Calculated properties

Within r2SCAN, tetragonal Zr2VSi2 (P4/mbm) is found to have a mean Bader atomic volume of zirconium of 14.8 Å3, a mean Bader atomic volume of vanadium of 14.9 Å3 and a mean Bader atomic volume of silicon of 20.6 Å3.